C (Fd-3m, no. 227), Sc_{C} center, charge +1, no free-carrier scattering
functional: HSE06 (partly with r2SCAN force constants) + T-matrix and Boltzmann transport
remark: the same calculation in r2SCAN missed its lab check on dopants that give free carriers; rough, as it's largely extrapolated to long waves; rough, as its electronic state depends on the k-points
phonon thermal conductivity at 300 K and a defect density of 1 × 10²¹ cm⁻³: 164 W m-1 K-1

monoclinic HfO2, F_{O} center, threefold O site, charge +1, no free-carrier scattering, 1e20 defects/cm³, averaged over directions
functional: HSE06 (partly with r2SCAN force constants) + T-matrix and Boltzmann transport
remark: the same calculation in r2SCAN missed its lab check on dopants that give free carriers; the defect's scattering is probably a little low; the host's anharmonic force constants fit less well than usual
lattice thermal conductivity at 300 K with defect scattering from force-constant changes only: 12.6 W m-1 K-1

Si-I, Ag_{i} center, charge +1, no free-carrier scattering, 1e20 defects/cm³
functional: HSE06 (partly with r2SCAN force constants) + T-matrix and Boltzmann transport
remark: the same calculation in r2SCAN missed its lab check on dopants that give free carriers
lattice thermal conductivity (T = 300 K, boundary mean free path Λb = 20 nm): 13.2 W m-1 K-1
lattice thermal conductivity (T = 300 K, boundary mean free path Λb = 100 nm): 24.9 W m-1 K-1
lattice thermal conductivity (T = 300 K, boundary mean free path Λb = 1000 nm): 36.7 W m-1 K-1

4H-CSi (P6_3mc, no. 186), Pb_{C} center, 4H polytype, hexagonal (h) C site, neutral, 1e20 defects/cm³, averaged over directions
functional: r2SCAN + T-matrix and Boltzmann transport
remark: this method missed its lab check
LTC at 300 K with the defect modelled solely by its mass difference ΔM: 129 W m-1 K-1
lattice thermal conductivity at 300 K with defect scattering from force-constant changes only: 269 W m-1 K-1

BN (F-43m), interstitial Cu, charge -1, no free-carrier scattering
functional: r2SCAN + T-matrix and Boltzmann transport
remark: this method missed its lab check on dopants that give free carriers; the defect's scattering is probably a little low; rough, as it's largely extrapolated to long waves
phonon thermal conductivity at 300 K and a defect density of 1 × 10²¹ cm⁻³: 75.1 W m-1 K-1

rock-salt MgO, C_{O} center, neutral, 2 unpaired electrons, 1e20 defects/cm³
functional: PBEsol (partly with r2SCAN force constants) + T-matrix and Boltzmann transport
remark: the same calculation in r2SCAN missed its lab check; leaves out scattering by the defect's spin or reorientation; the change in the bonds probably reaches beyond the atoms calculated
LTC at 300 K with the defect modelled solely by its mass difference ΔM: 54.0 W m-1 K-1
lattice thermal conductivity at 300 K with defect scattering from force-constant changes only: 44.2 W m-1 K-1

zinc-blende InP
functional: r2SCAN + Boltzmann transport (3- and 4-phonon and isotope scattering)
remark: only informally compared with measurements
lattice thermal conductivity (T = 300 K, boundary mean free path Λb = 20 nm): 5.04 W m-1 K-1
lattice thermal conductivity (T = 300 K, boundary mean free path Λb = 100 nm): 14.2 W m-1 K-1
lattice thermal conductivity (T = 300 K, boundary mean free path Λb = 1000 nm): 36.8 W m-1 K-1

cubic AsIn (F-43m, no. 216), F_{As} center, neutral, F relaxed off the site, like an interstitial beside a vacancy, 1e20 defects/cm³
functional: HSE06 (partly with r2SCAN force constants) + T-matrix and Boltzmann transport
remark: the same calculation in r2SCAN missed its lab check; rough, as a distortion around the defect is nearly unstable
lattice thermal conductivity (T = 300 K, boundary mean free path Λb = 20 nm): 2.34 W m-1 K-1
lattice thermal conductivity (T = 300 K, boundary mean free path Λb = 100 nm): 3.92 W m-1 K-1
lattice thermal conductivity (T = 300 K, boundary mean free path Λb = 1000 nm): 6.35 W m-1 K-1

GaInO4Zn (R3m, no. 160), Pt_{Zn} center, ordered model, charge +2, 2 unpaired electrons, no free-carrier scattering, 1e20 defects/cm³, averaged over directions
functional: r2SCAN + T-matrix and Boltzmann transport
remark: this method missed its lab check on dopants that give free carriers; the defect's scattering is probably a little low; leaves out scattering by the defect's spin or reorientation; the real, disordered material conducts heat much less well
lattice thermal conductivity at 300 K with defect scattering from force-constant changes only: 16.0 W m-1 K-1

wurtzite AlN (P63mc), Re on Al's site, charge +2, 2 unpaired electrons, no free-carrier scattering, 1e20 defects/cm³
functional: PBEsol (partly with r2SCAN force constants) + T-matrix and Boltzmann transport
remark: the same calculation in r2SCAN missed its lab check on dopants that give free carriers; the defect's scattering is probably a little low; leaves out scattering by the defect's spin or reorientation
in-plane (⊥ c) lattice thermal conductivity at 300 K: 89.9 W m-1 K-1
κph(300 K) along c: 92.5 W m-1 K-1

sapphire (Al2O3), C_{O} center, charge -1, 1 unpaired electron, no free-carrier scattering, 1e20 defects/cm³, averaged over directions
functional: r2SCAN + T-matrix and Boltzmann transport
remark: this method missed its lab check on dopants that give free carriers; the defect's scattering is probably a little low; leaves out scattering by the defect's spin or reorientation
lattice thermal conductivity (T = 300 K, boundary mean free path Λb = 20 nm): 12.3 W m-1 K-1
lattice thermal conductivity (T = 300 K, boundary mean free path Λb = 100 nm): 20.7 W m-1 K-1
lattice thermal conductivity (T = 300 K, boundary mean free path Λb = 1000 nm): 30.9 W m-1 K-1

zinc-blende AsGa (F-43m, no. 216), Si_{As} center, charge -1, no free-carrier scattering, 1e20 defects/cm³
functional: HSE06 (partly with r2SCAN force constants) + T-matrix and Boltzmann transport
remark: the same calculation in r2SCAN missed its lab check on dopants that give free carriers; the defect's scattering is probably a little low
lattice thermal conductivity (T = 300 K, boundary mean free path Λb = 20 nm): 6.76 W m-1 K-1
lattice thermal conductivity (T = 300 K, boundary mean free path Λb = 100 nm): 14.8 W m-1 K-1
lattice thermal conductivity (T = 300 K, boundary mean free path Λb = 1000 nm): 27.8 W m-1 K-1